| compound | space group | functional | result |
|---|---|---|---|
| LuCdGa | No. 186 | r2SCAN | bulk modulus 77 GPa |
| BiTh2ON | P42/mmc | r2SCANh | V/N 21.6 Å³/atom |